Simulation summary

When a lithium-for-zirconium substitution in ordered Hf0.5Zr0.5O2 [No. 2] (atomically ordered alloy) is calculated with DD-RSH-CAM, the closest lithium–oxygen distance, charge state -3 is 1.92 Å and the Li displacement from the ideal lattice site, charge state -3 is 0.27 Å.